Computed values

Q: What does r2SCAN give for Ni5Cu5Co2 (#12)?
A: The lattice constant a is 10.60 Å, the lattice constant b is 3.453 Å, the lattice constant c is 8.013 Å, the density is 9.210 g/cm³, the mean distance to the nearest neighbour is 2.459 Å and the β of the conventional cell is 116.3 °.

Task: estimate the r2SCAN result for Zn2Cu2AgAu2 (#12).
Answer: density of states within about 0.2 eV of the Fermi level 0.272 states/eV per atom

Task: estimate the HSE06 result for CrV3Zr2 (#166).
Answer: computed band gap 0.00 eV

Q: What does LDA give for LiMnAu2 (Fm-3m)?
A: The net moment is 0.98 μB per atom.

Q: What does rev-vdW-DF2 give for C6H13ClN2 (Cmc21) (remark: doubtful)?
A: The hole mass (harmonic mean over directions) is 6.618 m_e.

Q: What does r2SCAN give for Al4CuCo2Ru (#139) (+1.5% isotropic strain within the (001) plane)?
A: The strain normal to the (001) plane is -1.924 %.

Q: What does PBEsol give for SnNi5 (#155) (ferromagnetic configuration)?
A: The density of states within about 0.4 eV of the Fermi level is 1.521 states/eV per atom, the spin polarisation near the Fermi level is -3.55 % and the largest spin moment on one atom is 0.058 μB.

Q: What does HSE06 give for In2Al4As3Sb3 (P3m1)?
A: The computed band gap is 0.43 eV.